Simulation summary

Cu2HgSnSTe3 (Cm)
functional: PBEsol
Debye temperature derived from elastic moduli: 195.0 K

infinite-layer SrCuO2 (P4/mmm)
functional: WC
near-Fermi-level density of states (DOS, window half-width ≈ 0.2 eV): 0.178 states/eV per atom
mean carrier speed at the Fermi energy: 6.752 10⁵ m/s